Computed values

We ran BEEF-vdW on rev-vdW-DF2 geometries on an ordered monolayer of the thiol C6HF5S (R-SH → RS* + H*, R = pentafluorophenyl, H* on a surface anion) on bare rutile TiO₂(110) (molecules packed at 2.61 per nm², 1 to a cell) (remark: this kind of calculation missed its lab check; sensitive to the slab's thickness; such changes were mostly too negative) and found that its surface-dipole contribution to the work function change on coating (vacuum-level step, no band bending) is 0.50 eV.

When an ordered monolayer of the amine C10H6F17N (R-NH2 → RNH2*, R = 1H,1H,2H,2H-perfluorodecyl) on clean copper (110) surface (molecules packed at 2.79 per nm², 1 to a cell) is calculated with rev-vdW-DF2 (remark: this kind of calculation missed its lab check; such changes were mostly too negative; a thicker slab binds a little more weakly), the ΔWF upon coating is -1.02 eV.

We ran optB88-vdW on rev-vdW-DF2 geometries on an ordered monolayer of the phosphonic acid C6H7O3P (R-PO(OH)2 → RPO3H* + ½ H2, R = phenyl) on bare CoSi2(111), ending in a Si-Co-Si trilayer (molecules packed at 4.1 per nm², 2 to a cell) (remark: this kind of calculation missed its lab check; such changes were mostly too negative; noisy by about 0.05 eV; a proton has passed between the heads, so the equation gives their average form; includes a rearrangement of the surface) and found that its ΔWF upon coating is -2.78 eV.

We ran BEEF-vdW on rev-vdW-DF2 geometries on an ordered monolayer of the phosphonic acid C8H19O3P (R-PO(OH)2 → RPO3H* + ½ H2, R = octyl) on uncoated RuAl(110) substrate (molecules packed at 3.99 per nm², 1 to a cell) (remark: this kind of calculation missed its lab check; r2SCAN+rVV10's magnetism here may be an artefact; such changes were mostly too negative) and found that its ΔWF upon coating is -0.95 eV.

We ran rev-vdW-DF2 on an ordered monolayer of the carboxylic acid C7H6O2 (R-COOH → RCOO* + H*, R = phenyl, H* on a surface anion) on uncoated MgO(100) substrate (molecules packed at 3.79 per nm², 2 to a cell) (remark: this kind of calculation missed its lab check; such changes were mostly too negative) and found that its surface-dipole contribution to the work function change on coating (vacuum-level step, no band bending) is 0.31 eV.

When an ordered monolayer of C6H6O (R-OH → RO* + H*, R = phenyl, H* on a surface anion) on uncoated beta-Ga₂O₃(010) (molecules packed at 2.91 per nm², 2 to a cell) is calculated with BEEF-vdW on rev-vdW-DF2 geometries (remark: this kind of calculation missed its lab check; such changes were mostly too negative), the surface-dipole contribution to the work function change on coating (vacuum-level step, no band bending) is -0.96 eV.

We ran rev-vdW-DF2 on an ordered monolayer of the carboxylic acid C9H18O2 (R-COOH → RCOO* + ½ H2, R = octyl) on bare TiC(100) (4.29 molecules per nm², 2 per cell) (remark: this kind of calculation missed its lab check; such changes were mostly too negative) and found that its ΔWF upon coating is -0.50 eV.

We ran r2SCAN+rVV10 on rev-vdW-DF2 geometries on an ordered monolayer of the thiol C6HF5S (R-SH → RS* + H*, R = pentafluorophenyl, H* on a surface anion) on bare w-ZnO(101̄0) (molecules packed at 2.39 per nm², 2 to a cell) (remark: this kind of calculation missed its lab check; such changes were mostly too negative) and found that its surface-dipole contribution to the work function change on coating (vacuum-level step, no band bending) is 0.30 eV.

We ran rev-vdW-DF2 on an ordered monolayer of the phosphonic acid C4H11O3P (R-PO(OH)2 → RPO3H* + H*, R = butyl, H* on a surface anion) on bare rutile GeO₂(110) (molecules packed at 3.74 per nm², 2 to a cell) (remark: this kind of calculation missed its lab check; sensitive to the slab's thickness; such changes were mostly too negative; a proton has passed between the heads, so the equation gives their average form) and found that its surface-dipole contribution to the work function change on coating (vacuum-level step, no band bending) is -2.22 eV.

We ran optB88-vdW on rev-vdW-DF2 geometries on an ordered monolayer of the amine C6H7N (R-NH2 → RNH2*, R = phenyl) on bare tetragonal SrTiO3(001), SrO-ended (molecules packed at 4.95 per nm², 3 to a cell) (remark: this kind of calculation missed its lab check; such changes were mostly too negative; protons moved, so the layer isn't quite the equation's product) and found that its surface-dipole contribution to the work function change on coating (vacuum-level step, no band bending) is 1.61 eV.

We ran r2SCAN+rVV10 on rev-vdW-DF2 geometries on an ordered monolayer of the amine C10H6F17N (R-NH2 → RNH2*, R = 1H,1H,2H,2H-perfluorodecyl) on clean cobalt (0001) surface (molecules packed at 2.72 per nm², 1 to a cell) (remark: this kind of calculation missed its lab check; such changes were mostly too negative) and found that its ΔWF upon coating is -1.17 eV.

When an ordered monolayer of the alcohol C4H10O (R-OH → RO* + H*, R = butyl, H* on a surface anion) on bare rutile SnO₂(110) (molecules packed at 4.66 per nm², 2 to a cell) is calculated with r2SCAN+rVV10 on rev-vdW-DF2 geometries (remark: this kind of calculation missed its lab check; sensitive to the slab's thickness; such changes were mostly too negative; protons moved, so the layer isn't quite the equation's product), the surface-dipole contribution to the work function change on coating (vacuum-level step, no band bending) is -2.24 eV.